First-principles data

Task: estimate the r2SCAN result for tetragonal titanium disulfide (P4_2/mnm).
Answer: enthalpy of formation -1.41 eV per atom
When TiS2 (hexagonal, P-3m1) is measured, the formation enthalpy is -407.1 kJ/mol (298 K).